Simulation summary

[HSE06] Cs2HgPb (space group Cmcm): magnetic moment = 0.00 μB/atom